Calculations on monoclinic In2Se5 (C2/m) with rev-vdW-DF2 yield an electron effective mass m* of 0.18 m_0.